DFT results

According to PBEsol, the band of the bend of OH bonded to Si (mixed with the Si-O stretch of OH bonded to Si; the 3rd highest in wavenumber of 4 such; 2 modes per cell) on SiO₂ (amorphous, surface OH: 4.1 nm⁻²) (slab model with a cell area of 1.5 nm²) (remark: not checked against measurements; one small patch, and a learned potential made the glass) has an out-of-plane IR intensity per cell of 200 km/mol.